Computed values

## Li27Mg6Mn5N22 [No. 1]
r2SCANh results
calculated VBM–CBM gap: 0.6 eV

## ZnMnCrTe3 [No. 6]
r2SCAN+rVV10 results
calculated VBM–CBM gap: 0.0 eV

## iridium(III) oxide (Ir2O3) [No. 224]
DFT-r2SCAN results
volume: 11 A^3/atom

## Hf2W3Tc2Zn [P4/mmm]
DFT-r2SCAN results
shear modulus of elasticity: 113 GPa
Young modulus: 288 GPa